Computed values

* NV (q = −1) in diamond in the strain state (+0.2%, +2%, 0%): r2SCAN hyperfine tensor ¹³C dipolar hyperfine coupling b at C1 28.2 MHz